First-principles data

With LAK on r2SCAN geometries, we obtain for an O atom (bonded to 1 In and 3 Zn; 3.40 Å from the defect) at an O vacancy holding two H (charge +2; as one H on metal and a hydroxyl; the missing O was bonded to 1 In and 2 Zn; nearest metals Zn at 1.9 Å, Zn at 2.0 Å, In at 2.2 Å, Zn at 2.7 Å and Zn at 3.1 Å) in amorphous indium gallium zinc oxide with an atomic ratio of In:Ga:Zn = 5:1:6 (remark: such values missed their lab check; a learned potential made the glass) a quadrupole coupling C_Q of ¹⁷O of 1.95 MHz. With r²SCAN, we obtain for an O atom (bonded to 1 In and 2 Ga; 3.15 Å from the defect) at interstitial H (charge +1; as a hydroxyl; nearest metals Ga at 2.4 Å, Ga at 2.5 Å, In at 2.5 Å, Ga at 2.6 Å and In at 2.8 Å) in a-In-Ga-O (cation ratio In:Ga = 1:2) (remark: such values missed their lab check; a learned potential made the glass) a quadrupole coupling C_Q of ¹⁷O of 5.69 MHz and a field-gradient asymmetry η of 0.30. With HSE06 on r2SCAN geometries, we obtain for an O atom (bonded to 3 In at 2.14 to 2.26 Å) in amorphous indium gallium zinc oxide with an atomic ratio of In:Ga:Zn = 10:1:1 (quenched sample no. 5, free of defects) (remark: such values missed their lab check; a learned potential made the glass) a quadrupole coupling C_Q of ¹⁷O of 3.70 MHz. With HSE06 on r2SCAN geometries, we obtain for an O atom (bonded to 3 Ga; 2.47 Å from the defect) at interstitial H (charge -1; as H on metal; nearest metals Ga at 1.6 Å, Zn at 1.8 Å, Ga at 2.9 Å, Ga at 3.2 Å and Zn at 3.2 Å) in a-Ga-Zn-O (cation ratio Ga:Zn = 2:1) (remark: such values missed their lab check; a learned potential made the glass; usually not the lowest form at this charge) a quadrupole coupling C_Q of ¹⁷O of -4.69 MHz. Calculations on an O atom (bonded to 2 In and 1 Ga at 1.84 to 2.12 Å) in amorphous In-Ga-Zn oxide (In:Ga:Zn = 2:3:1) (defect-free, quenched sample 8) with HSE06 on r2SCAN geometries (remark: such values missed their lab check; a learned potential made the glass) yield a quadrupole coupling C_Q of ¹⁷O of 5.40 MHz. Calculations on an O atom (bonded to 2 In and 2 Zn; 2.47 Å from the defect) at interstitial H (charge -1; as H on metal; nearest metals Zn at 1.6 Å, In at 2.0 Å, In at 2.7 Å, Zn at 2.7 Å and Zn at 2.8 Å) in a-In-Zn-O (cation ratio In:Zn = 1:1) with r²SCAN (remark: such values missed their lab check; a learned potential made the glass; usually not the lowest form at this charge; includes a lasting rearrangement of the glass) yield a quadrupole coupling C_Q of ¹⁷O of -1.33 MHz and a field-gradient asymmetry η of 0.84. With LAK on r2SCAN geometries, we obtain for an O atom (bonded to 3 Ga; 3.17 Å from the defect) at an O vacancy (charge 0; the missing O was bonded to 3 Ga; nearest metals Ga at 1.6 Å, Ga at 1.8 Å, Ga at 2.1 Å, Ga at 3.1 Å and Ga at 3.3 Å) in Ga2O3 (amorphous) (remark: such values missed their lab check; a learned potential made the glass; the sign means little, as η is near 1) a quadrupole coupling C_Q of ¹⁷O of -4.50 MHz. Calculations on an O atom (bonded to 1 In and 2 Ga at 1.84 to 2.25 Å) in a-In-Ga-O (cation ratio In:Ga = 2:1) (quenched sample no. 4, free of defects) with r²SCAN (remark: such values missed their lab check; a learned potential made the glass) yield a quadrupole coupling C_Q of ¹⁷O of 4.78 MHz and a field-gradient asymmetry η of 0.79. Calculations on an O atom (bonded to 1 In and 3 Zn; 2.49 Å from the defect) at interstitial H (charge -1; as a hydroxyl; nearest metals Zn at 2.4 Å, Zn at 2.5 Å, Zn at 2.5 Å, Zn at 2.6 Å and In at 3.0 Å) in a-In-Zn-O (cation ratio In:Zn = 2:1) with r²SCAN (remark: such values missed their lab check; a learned potential made the glass; it may ionize in a larger cell; metals trap two of the electrons, and in HSE06 such forms are almost never as stable as charge +1; the sign means little, as η is near 1) yield a quadrupole coupling C_Q of ¹⁷O of -2.72 MHz and a field-gradient asymmetry η of 0.93. Calculations on an O atom (bonded to 3 Ga at 1.85 to 1.95 Å) in a-In-Ga-O (cation ratio In:Ga = 1:1) (quenched sample no. 7, free of defects) with HSE06 on r2SCAN geometries (remark: such values missed their lab check; a learned potential made the glass) yield a quadrupole coupling C_Q of ¹⁷O of 7.34 MHz. With HSE06 on r2SCAN geometries, we obtain for an O atom (bonded to 3 In and 1 Zn; 3.23 Å from the defect) at interstitial H (charge +1; as a hydroxyl; nearest metals Ga at 2.5 Å, In at 2.7 Å, In at 3.0 Å, Zn at 3.0 Å and Ga at 3.1 Å) in amorphous indium gallium zinc oxide with an atomic ratio of In:Ga:Zn = 1:2:1 (remark: such values missed their lab check; a learned potential made the glass; the sign means little, as η is near 1) a quadrupole coupling C_Q of ¹⁷O of 1.80 MHz. Calculations on an O atom (bonded to 3 Ga; 3.93 Å from the defect) at interstitial H (charge -1; as a hydroxyl; nearest metals Ga at 2.5 Å, Zn at 2.5 Å, Ga at 2.5 Å, Ga at 2.5 Å and Ga at 2.7 Å) in amorphous In-Ga-Zn oxide (In:Ga:Zn = 1:4:1) with HSE06 on r2SCAN geometries (remark: such values missed their lab check; a learned potential made the glass; metals trap two of the electrons, and in HSE06 such forms are almost never as stable as charge +1; includes a lasting rearrangement of the glass) yield a quadrupole coupling C_Q of ¹⁷O of 5.42 MHz. Calculations on an O atom (bonded to 1 In and 3 Zn; 3.38 Å from the defect) at an O vacancy (charge 0; the missing O was bonded to 2 In and 1 Zn; nearest metals In at 2.0 Å, In at 2.1 Å, Zn at 2.6 Å, Zn at 2.8 Å and Zn at 3.4 Å) in amorphous In-Zn oxide (In:Zn = 1:3) with LAK on r2SCAN geometries (remark: such values missed their lab check; a learned potential made the glass; it may ionize in a larger cell) yield a quadrupole coupling C_Q of ¹⁷O of 2.91 MHz. Calculations on an O atom (bonded to 2 In and 2 Zn at 2.05 to 2.16 Å) in amorphous indium gallium zinc oxide with an atomic ratio of In:Ga:Zn = 1:1:4 (quenched sample no. 5, free of defects) with HSE06 on r2SCAN geometries (remark: such values missed their lab check; a learned potential made the glass) yield a quadrupole coupling C_Q of ¹⁷O of 2.92 MHz. Calculations on an O atom (bonded to 2 Ga and 1 Zn; 3.22 Å from the defect) at an O vacancy holding one H (charge +1; as H on metal; the missing O was bonded to 1 Ga and 2 Zn; nearest metals Zn at 2.0 Å, Ga at 2.1 Å, Zn at 2.3 Å, Ga at 2.9 Å and Ga at 3.2 Å) in amorphous Ga-Zn oxide (Ga:Zn = 1:1) with HSE06 on r2SCAN geometries (remark: such values missed their lab check; a learned potential made the glass) yield a quadrupole coupling C_Q of ¹⁷O of -5.81 MHz. With HSE06 on r2SCAN geometries, we obtain for an O atom (bonded to 1 In and 2 Ga; 3.92 Å from the defect) at an O vacancy with one H 3.0 Å away (charge -1; as H on metal; the missing O was bonded to 2 In and 1 Zn; the metals nearest to the vacant site are In at 1.4 Å, In at 2.4 Å, Zn at 2.6 Å, Ga at 3.1 Å and In at 3.7 Å) in underdense amorphous InGaZnO4 of density 4.75 g/cm³ (remark: such values missed their lab check; a learned potential made the glass; metals trap two of the electrons, and in HSE06 such forms are almost never as stable as charge +1) a quadrupole coupling C_Q of ¹⁷O of 5.71 MHz.